Computed values

At the DFT-r2SCAN level, the (121) face of Ca₃SiO [Imma] (outermost layer 2 Ca, subsurface Ca, from the bulk band edges) (remark: The ionisation energy lies outside the usual range, so it may be wrong) shows an ionisation energy of 1.6 eV.

At the DFT-HSE06 level, the (100) surface of BaCaSn2O6 [Pmn21] (ending in BaCaO2 over O, from the bulk band edges) shows an ionisation energy of 5.1 eV.

At the r²SCAN+U level, the (010) face of Ba₂MnSi₂O₇ [C2/c] (outermost layer 2 Ba, subsurface 2 O, from the bulk band edges) shows an ionisation energy of 3.0 eV.

According to DFT-HSE06, the (011̄2) face of LiBiF₆ [R3̄] (outermost layer a half-occupied layer of F, subsurface 2 F and LiBi, from the bulk band edges) has an ionisation energy of 12.3 eV.

According to DFT-r2SCAN, the (101) surface of ZnCoPdO4 [Imma] (ending in Co over Zn, from the bulk band edges) has an ionisation energy of 3.3 eV.

According to DFT-HSE06, the (112) surface of Ag2MgSiS4 [I-4] (ending in S over 2 S, from the bulk band edges) has an ionisation energy of 7.0 eV.

At the DFT-HSE06 level, the (112) face of AgAuCl₄ [C2/c] (outermost layer Cl, subsurface Cl, from the bulk band edges) shows an ionisation energy of 7.7 eV.

At the r²SCAN+rVV10 level, the (331) face of Rb₂TiBr₆ [Fm3̄m] (outermost layer 2 Br (out of RbBr₃), subsurface RbBr (out of RbBr₃) and Ti, from the bulk band edges) shows an ionisation energy of 6.6 eV.

According to DFT-HSE06, the (101) face of In₃AsP₂ [Cc] (outermost layer In₃AsP₂, subsurface In₃AsP₂, from the bulk band edges) has an ionisation energy of 5.4 eV.

At the DFT-HSE06 level, the (100) face of Cs₂AgCl₃ [Pnma] (outermost layer Cs, subsurface Cl, from the bulk band edges) shows an ionisation energy of 5.7 eV.

At the r²SCAN+rVV10 level, the (001) face of Sr₄CaTe₅ [I4/mmm] (outermost layer SrTe, subsurface SrTe and CaTe, from the bulk band edges) shows an ionisation energy of 4.7 eV.

According to DFT-r2SCAN, the (101̄2) face of LaMg₂ZnP₃ [P6₃/mmc] (outermost layer a half-occupied layer of P, subsurface Mg, from the bulk band edges) has an ionisation energy of 4.7 eV.